DFT results

Mg2BN2Br(11-1) (space group C2/c) was studied in r2SCAN meta-GGA, where its γ_surf equals 0.64 J m-2. Be2Si2AsP3 (space group C2) was studied in r2SCAN+rVV10, where its mean atomic volume equals 17.1 Å³/atom. Rb2LiAsO4 (space group Cmc21) was studied in r2SCAN meta-GGA, where its calculated density equals 3.93 g/cc, its decomposition energy ΔE_d (compound minus competing phases) equals -8 meV atom⁻¹ and its E_coh equals 4.11 eV atom⁻¹. Ag2S3 (space group Fdd2) was studied in HSE06 hybrid DFT, where its magnetization M equals 0.00 μ_B/atom. Within r2SCAN meta-GGA, the (110) surface of Mn6RhPt (space group P4/mmm) is found to have a γ_surf of 1.94 J m-2. In experiments on RhGe (Pnma), the density is 9.8 g/cm³. Within r2SCAN meta-GGA, RhGe (space group Pnma) is found to have a calculated density of 9.65 g/cc, a decomposition energy ΔE_d (compound minus competing phases) of -58 meV atom⁻¹, an E_coh of 5.22 eV atom⁻¹ and an electronic DOS g(E_F) of 0.46 per eV per atom. Within DFT (PBEsol), NbVCo (space group Amm2) is found to have a calculated density of 8.37 g/cc, a decomposition energy ΔE_d (compound minus competing phases) of 30 meV atom⁻¹ and an electronic DOS g(E_F) of 1.34 per eV per atom. Within r2SCAN meta-GGA, KBiO2 (space group C2/c) is found to have a modulus of rigidity (G) of 19 GPa and a Young's modulus of 49 GPa.